Simulation summary

[LDA] bilayer of α-In2Se3-type In2S3 (fourfold side down) on α-In2Se3-type In2S3 (fourfold side up) in AcBbA AbBcA stacking, in-plane lattice strained +4% along both axes, site letters run upward, cations lowercase and anions uppercase (remark: not checked against measurements): bilayer energy minus that of the AcBbA BcCaB stacking order = 106.86 meV per unit cell, interlayer separation measured between the facing planes of atoms = 3.720 Å